α-cristobalite SiO$_{2}$(101) with 2.4 OSi(CH3)3 nm⁻² and 2.4 OH nm⁻², reaction O-H* + WF6 → O-WF5* + HF (first ligand exchange), 1.63 nm² cell
functional: transition-state theory on HSE06-D3(BJ)//r²SCAN+rVV10 with a ωB97M-V cluster correction
remark: r2SCAN+rVV10 missed its lab check on barriers
log10(k/s⁻¹) from the adsorbed state at 300 °C: 2.2
log10(k/s⁻¹) from the adsorbed state at 400 °C: 3.6